DFT results

Calculations on Ca2MgReN4 (Pmn21) with r²SCAN yield a formation energy of -0.89 eV per atom.